formula  case  theory  mean bond distance of Eu to its bonded neighbours [angstrom]
HfO2:Eu (Pca2₁, 12.5% cation-site substitution, 3.12% of O sites vacant for charge balance)  fully relaxed, single Hf28Eu4O62 SQS  r²SCAN+rVV10  2.329